Computed values

compound & space group & system & functional & remark & result \\
\hline
Hf$_5$Co$_4$Zn intermetallic & No. 123 & (110) slab, 8.9 Å thick & PBEsol & - & DOS near E$_F$ (about ±0.2 eV) 0.769 states/eV per atom; degree of spin polarisation around E$_F$ 5.62 %; largest atomic spin magnetic moment 0.470 Bohr magnetons \\
strontium gold germanide (SrAu$_2$Ge$_2$) & No. 129 & (110) slab, 4.4 Å thick & HSE06 & doubtful & DOS near E$_F$ (about ±0.2 eV) 0.379 states/eV per atom \\
FeIr$_8$ intermetallic & No. 139 & - & HSE06 & - & DOS near E$_F$ (about ±0.2 eV) 0.687 states/eV per atom; degree of spin polarisation around E$_F$ 14.90 %; largest atomic spin magnetic moment 3.578 Bohr magnetons \\
WCo2Al & P4/mmm & (110) surface, 9.6 Å film & r²SCAN+rVV10 & - & DOS near E$_F$ (about ±0.2 eV) 0.707 states/eV per atom \\
Pt$_2$AuAg$_8$ intermetallic & No. 12 & (001) slab, 6.1 Å thick & r2SCAN & - & DOS near E$_F$ (about ±0.2 eV) 0.300 states/eV per atom \\
Y$_6$C$_2$PS$_3$ & No. 12 & (010) slab, 11.3 Å thick & HSE06 & - & DOS near E$_F$ (about ±0.2 eV) 0.390 states/eV per atom \\
vanadium molybdenum gallium carbide (VMo$_3$Ga$_2$C$_2$) & No. 156 & (11-20) slab, 7.5 Å thick & HSE06 & - & DOS near E$_F$ (about ±0.2 eV) 0.459 states/eV per atom \\
PdNi$_3$ intermetallic & No. 166 & (11-20) slab, 3.9 Å thick & vdW-DF2 & - & DOS near E$_F$ (about ±0.2 eV) 1.622 states/eV per atom; degree of spin polarisation around E$_F$ -73.53 %; largest atomic spin magnetic moment 0.798 Bohr magnetons \\
CrIr$_4$ intermetallic & No. 87 & - & r2SCAN & - & DOS near E$_F$ (about ±0.2 eV) 0.906 states/eV per atom \\
calcium manganese iron germanide (CaMnFeGe$_2$) & No. 119 & (100) slab, 7.7 Å thick & HSE12s & - & DOS near E$_F$ (about ±0.2 eV) 0.390 states/eV per atom; degree of spin polarisation around E$_F$ 9.76 %; largest atomic spin magnetic moment 4.059 Bohr magnetons \\
Pd$_4$Ag$_3$ intermetallic & - & (101) thin film, ~8 Å slab cut parallel to the {771} planes of the cubic parent structure & r2SCAN & - & DOS near E$_F$ (about ±0.2 eV) 0.793 states/eV per atom \\
CaNiIn4 & Cmcm & (110) surface, 12.7 Å film & HISS & - & DOS near E$_F$ (about ±0.2 eV) 0.365 states/eV per atom \\
Pt$_5$Al intermetallic & No. 12 & (100) slab, 11.5 Å thick & HISS & - & DOS near E$_F$ (about ±0.2 eV) 0.501 states/eV per atom \\
Ta$_5$Ru intermetallic & No. 123 & - & MS-PBEl & - & DOS near E$_F$ (about ±0.2 eV) 0.707 states/eV per atom \\
NbMnIrAl intermetallic & No. 216 & (110) slab, 4.3 Å thick & HISS & - & DOS near E$_F$ (about ±0.2 eV) 0.276 states/eV per atom; degree of spin polarisation around E$_F$ 41.51 %; largest atomic spin magnetic moment 3.984 Bohr magnetons \\
MgNiIn & Pnma & (010) surface, 10.7 Å film & rMS-RPBEl & - & DOS near E$_F$ (about ±0.2 eV) 0.504 states/eV per atom \\
Sc$_3$Ag$_2$Ga$_4$ intermetallic & No. 12 & (001) slab, 7.3 Å thick & HISS & - & DOS near E$_F$ (about ±0.2 eV) 0.510 states/eV per atom \\
titanium indium nitride (Ti$_2$In$_2$N) & No. 166 & (10-11) slab, 10.8 Å thick & LDA & - & DOS near E$_F$ (about ±0.2 eV) 0.710 states/eV per atom \\
titanium vanadium germanide (TiVGe) & No. 139 & - & LDA & - & DOS near E$_F$ (about ±0.2 eV) 0.602 states/eV per atom \\
hafnium tantalum molybdenum silicide (Hf$_2$TaMoSi$_2$) & No. 26 & (110) slab, 9.7 Å thick & HISS & - & DOS near E$_F$ (about ±0.2 eV) 0.389 states/eV per atom \\
Ru4RhAl5 & P4/mmm & (101) surface, 8.7 Å film & r²SCAN+SOC & - & DOS near E$_F$ (about ±0.2 eV) 0.651 states/eV per atom \\
Au$_2$Ag$_3$Zn$_6$ intermetallic & - & (001) thin film, thickness ≈ 10 Å, indices referred to the ordered cell & HISS & doubtful & DOS near E$_F$ (about ±0.2 eV) 0.229 states/eV per atom \\
Ta$_2$MoGe$_2$Si$_4$ & No. 5 & (001) slab, 13.2 Å thick & HSE06 & - & DOS near E$_F$ (about ±0.2 eV) 0.461 states/eV per atom \\
HfZrAsP & No. 160 & (11-20) slab, 7.3 Å thick & r²SCAN+rVV10 & - & DOS near E$_F$ (about ±0.2 eV) 0.398 states/eV per atom \\
Hf4AlP & I422 & (100) surface, 6.5 Å film & HISS & - & DOS near E$_F$ (about ±0.2 eV) 0.424 states/eV per atom \\
rhodium germanide (Rh$_5$Ge$_3$) & No. 55 & (100) slab, 5.4 Å thick & HSE06 & - & DOS near E$_F$ (about ±0.2 eV) 0.515 states/eV per atom \\
magnesium nickel nitride (MgNiN) & No. 123 & (110) slab, 13.2 Å thick & r2SCAN & - & DOS near E$_F$ (about ±0.2 eV) 0.378 states/eV per atom; degree of spin polarisation around E$_F$ -23.61 % \\
Sc$_6$RuCo intermetallic & No. 139 & (100) slab, 6.7 Å thick & PBEsol & - & DOS near E$_F$ (about ±0.2 eV) 1.339 states/eV per atom; degree of spin polarisation around E$_F$ 4.33 %; largest atomic spin magnetic moment 0.170 Bohr magnetons \\
Ti$_2$WCu$_4$Al intermetallic & No. 11 & (010) slab, 5.0 Å thick & r2SCAN & doubtful: the average over energy may be far from the value at the Fermi level itself, and can even change the other way & DOS near E$_F$ (about ±0.2 eV) 0.690 states/eV per atom \\
Zr$_2$NbIn intermetallic & No. 123 & - & HSE12s+SOC & - & DOS near E$_F$ (about ±0.2 eV) 0.827 states/eV per atom; mean magnitude of the group velocity on the Fermi surface 4.024 10⁵ m/s \\
Mg$_3$Ir$_2$Ag intermetallic & - & (110) thin film, thickness ≈ 11 Å, indices referred to the ordered cell & r2SCAN & - & DOS near E$_F$ (about ±0.2 eV) 0.384 states/eV per atom \\
ScTi3 & - & (001) film, about 9 Å thick ({0001} on the underlying hexagonal axes) & v2-sregTM & - & DOS near E$_F$ (about ±0.2 eV) 1.439 states/eV per atom \\